According to DFT (r2SCAN), tetragonal MnCuOSe in P4/nmm, #129 has a ΔE$_f$ of -0.69 eV per atom.